Q: What does DFT (PBEsol) give for diffusion of Mn along the Σ9 (221)[1-10] symmetric tilt grain boundary of fcc Cu (remark: the same calculation in r2SCAN missed its lab check)?
A: The activation enthalpy of diffusion in the [1-10] direction, including any defect formation enthalpy is 1.10 eV and the activation enthalpy of diffusion in the [11-4] direction, including any defect formation enthalpy is 1.14 eV.

Q: What does DFT (r2SCAN) give for fluorine migration along a Σ5 [001](310) symmetric tilt grain boundary of bcc-Mo (remark: this method missed its lab check)?
A: The activation enthalpy of diffusion in the [001] direction, including any defect formation enthalpy is 0.74 eV, the activation enthalpy of diffusion in the [1-30] direction, including any defect formation enthalpy is 0.83 eV, the activation energy in the easiest direction minus the bulk value is 0.17 eV and the ΔQ + E$_{seg}$ for the direction of lowest activation energy, with ΔQ = Q$_{gb}$ − Q$_{bulk}$ is -2.20 eV.

Q: What does DFT (PBEsol) give for grain boundary diffusion of Ga along the Σ5 (210)[001] symmetric tilt grain boundary in fcc Al (remark: the same calculation in r2SCAN missed its lab check)?
A: The activation enthalpy of diffusion in the [001] direction, including any defect formation enthalpy is 0.54 eV and the activation enthalpy of diffusion in the [1-20] direction, including any defect formation enthalpy is 0.80 eV.